First-principles data

DFT (r2SCAN) gives La11Mg9Ni4 (Cmmm) a La 5d projected DOS at the Fermi level (states/eV per La atom) of 1.24, a La 4f projected DOS at the Fermi level (states/eV per La atom) of 0.11 and a Ni 3d projected DOS at the Fermi level (states/eV per Ni atom) of 0.29.
DFT (r2SCAN) predicts that As3Sc6Se2Te (C2/m) has a Sc 3d projected DOS at the Fermi level (states/eV per Sc atom) of 0.75, an As 4s projected DOS at the Fermi level (states/eV per As atom) of 0.004, an As 4p projected DOS at the Fermi level (states/eV per As atom) of 0.056, a Te 5s projected DOS at the Fermi level (states/eV per Te atom) of 0.003, a Te 5p projected DOS at the Fermi level (states/eV per Te atom) of 0.083 and a Se 4p projected DOS at the Fermi level (states/eV per Se atom) of 0.065.
DFT (r2SCAN) predicts that CaSc2MgAu4 (R-3m) has a Ca 3d projected DOS at the Fermi level (states/eV per Ca atom) of 0.41, a Sc 3d projected DOS at the Fermi level (states/eV per Sc atom) of 0.98 and an Au 5d projected DOS at the Fermi level (states/eV per Au atom) of 0.070.
r2SCAN+rVV10 predicts that LaSe6Sr5 (C2/m) has a Sr 4d projected DOS at the Fermi level (states/eV per Sr atom) of 0.31, a La 5d projected DOS at the Fermi level (states/eV per La atom) of 0.82, a La 4f projected DOS at the Fermi level (states/eV per La atom) of 0.11 and a Se 4p projected DOS at the Fermi level (states/eV per Se atom) of 0.026.
DFT (r2SCAN) gives Pt3Sc2Sr (P4/mmm) a Sr 4d projected DOS at the Fermi level (states/eV per Sr atom) of 0.56, a Sc 3d projected DOS at the Fermi level (states/eV per Sc atom) of 0.57 and a Pt 5d projected DOS at the Fermi level (states/eV per Pt atom) of 0.17.
DFT (r2SCAN) predicts that HfCu3Si2 (C2/m) has a Hf 5d projected DOS at the Fermi level (states/eV per Hf atom) of 0.57, a Cu 3d projected DOS at the Fermi level (states/eV per Cu atom) of 0.074 and a Si 3p projected DOS at the Fermi level (states/eV per Si atom) of 0.20.
DFT (r2SCAN) gives CrRu6Ga5 (Immm) a Cr 3d projected DOS at the Fermi level (states/eV per Cr atom) of 0.78, a Ru 4d projected DOS at the Fermi level (states/eV per Ru atom) of 1.16, a Ga 4s projected DOS at the Fermi level (states/eV per Ga atom) of 0.020 and a Ga 4p projected DOS at the Fermi level (states/eV per Ga atom) of 0.14.
r2SCAN+rVV10 predicts that LaPSeY (R3m) has a La 5d projected DOS at the Fermi level (states/eV per La atom) of 0.62, a La 4f projected DOS at the Fermi level (states/eV per La atom) of 0.10, an Y 4d projected DOS at the Fermi level (states/eV per Y atom) of 0.51, a P 3p projected DOS at the Fermi level (states/eV per P atom) of 0.067 and a Se 4p projected DOS at the Fermi level (states/eV per Se atom) of 0.070.
DFT (r2SCAN) gives Co10Mn4Si5V (R-3m) a V 3d projected DOS at the Fermi level (states/eV per V atom) of 0.82, a Mn 3d projected DOS at the Fermi level (states/eV per Mn atom) of 0.26, a Co 3d projected DOS at the Fermi level (states/eV per Co atom) of 0.20 and a Si 3p projected DOS at the Fermi level (states/eV per Si atom) of 0.14.
DFT (r2SCAN) predicts that CuNbP2 (Pnma) has a Nb 4d projected DOS at the Fermi level (states/eV per Nb atom) of 0.60, a Cu 3d projected DOS at the Fermi level (states/eV per Cu atom) of 0.16 and a P 3p projected DOS at the Fermi level (states/eV per P atom) of 0.25.
r2SCAN+U predicts that F5Ni2 (C2/m) has a Ni 3d projected DOS at the Fermi level (states/eV per Ni atom) of 0.22 and a F 2p projected DOS at the Fermi level (states/eV per F atom) of 0.12.
DFT (r2SCAN) predicts that Ag7BaZn5 (Imm2) has a Ba 5d projected DOS at the Fermi level (states/eV per Ba atom) of 0.96, an Ag 4d projected DOS at the Fermi level (states/eV per Ag atom) of 0.044 and a Zn 3d projected DOS at the Fermi level (states/eV per Zn atom) of 0.007.
DFT (r2SCAN) predicts that MgSc8Zr2 (C2/m) has a Sc 3d projected DOS at the Fermi level (states/eV per Sc atom) of 1.03 and a Zr 4d projected DOS at the Fermi level (states/eV per Zr atom) of 0.88.
DFT (r2SCAN) gives Au3Mn (I4/mmm) a Mn 3d projected DOS at the Fermi level (states/eV per Mn atom) of 0.31 and an Au 5d projected DOS at the Fermi level (states/eV per Au atom) of 0.084.
DFT (r2SCAN) gives AgCu5Y6 (Cmmm) an Y 4d projected DOS at the Fermi level (states/eV per Y atom) of 0.72, a Cu 3d projected DOS at the Fermi level (states/eV per Cu atom) of 0.090 and an Ag 4d projected DOS at the Fermi level (states/eV per Ag atom) of 0.053.
DFT (r2SCAN) gives LaRh2Zn2 (I4/mmm) a La 5d projected DOS at the Fermi level (states/eV per La atom) of 0.35, a La 4f projected DOS at the Fermi level (states/eV per La atom) of 0.068, a Rh 4d projected DOS at the Fermi level (states/eV per Rh atom) of 0.25 and a Zn 3d projected DOS at the Fermi level (states/eV per Zn atom) of 0.007.
DFT (r2SCAN) predicts that Y2RhIr3P4 (P-4m2) has an Y 4d projected DOS at the Fermi level (states/eV per Y atom) of 0.46, a Rh 4d projected DOS at the Fermi level (states/eV per Rh atom) of 0.73, an Ir 5d projected DOS at the Fermi level (states/eV per Ir atom) of 0.39 and a P 3p projected DOS at the Fermi level (states/eV per P atom) of 0.23.
DFT (r2SCAN) predicts that Co2Ge7La3 (Cmmm) has a La 5d projected DOS at the Fermi level (states/eV per La atom) of 0.43, a La 4f projected DOS at the Fermi level (states/eV per La atom) of 0.11, a Co 3d projected DOS at the Fermi level (states/eV per Co atom) of 1.13, a Ge 4s projected DOS at the Fermi level (states/eV per Ge atom) of 0.046 and a Ge 4p projected DOS at the Fermi level (states/eV per Ge atom) of 0.32.
r2SCAN+rVV10 gives AgBa2I2S2 (I4/mmm) an Ag 4d projected DOS at the Fermi level (states/eV per Ag atom) of 0.14, a Ba 5d projected DOS at the Fermi level (states/eV per Ba atom) of 0.006, a S 3p projected DOS at the Fermi level (states/eV per S atom) of 0.24 and an I 5p projected DOS at the Fermi level (states/eV per I atom) of 0.023.
DFT (r2SCAN) predicts that PbYZr2 (Cmcm) has an Y 4d projected DOS at the Fermi level (states/eV per Y atom) of 0.56, a Zr 4d projected DOS at the Fermi level (states/eV per Zr atom) of 0.52, a Pb 6s projected DOS at the Fermi level (states/eV per Pb atom) of 0.004 and a Pb 6p projected DOS at the Fermi level (states/eV per Pb atom) of 0.075.
DFT (r2SCAN) predicts that CuNi3Si4Y2 (P-4m2) has an Y 4d projected DOS at the Fermi level (states/eV per Y atom) of 0.48, a Ni 3d projected DOS at the Fermi level (states/eV per Ni atom) of 0.35, a Cu 3d projected DOS at the Fermi level (states/eV per Cu atom) of 0.12 and a Si 3p projected DOS at the Fermi level (states/eV per Si atom) of 0.26.
DFT (r2SCAN) gives Y4AuTe (Pnma) an Y 4d projected DOS at the Fermi level (states/eV per Y atom) of 0.84, an Au 5d projected DOS at the Fermi level (states/eV per Au atom) of 0.063, a Te 5s projected DOS at the Fermi level (states/eV per Te atom) of 0.009 and a Te 5p projected DOS at the Fermi level (states/eV per Te atom) of 0.040.
DFT (r2SCAN) predicts that Ag2Al7CaSr2 (R-3m) has a Sr 4d projected DOS at the Fermi level (states/eV per Sr atom) of 0.50, a Ca 3d projected DOS at the Fermi level (states/eV per Ca atom) of 0.39, an Ag 4d projected DOS at the Fermi level (states/eV per Ag atom) of 0.052 and an Al 3p projected DOS at the Fermi level (states/eV per Al atom) of 0.38.
DFT (r2SCAN) predicts that infinite-layer SrCuO2 (P4/mmm) has a Sr 4d projected DOS at the Fermi level (states/eV per Sr atom) of 0.001, a Cu 3d projected DOS at the Fermi level (states/eV per Cu atom) of 0.089 and an O 2p projected DOS at the Fermi level (states/eV per O atom) of 0.047.